Au4Se4IBr3 in P1
functional: DFT (r2SCAN)
atomic volume: 29.9 Å³ per atom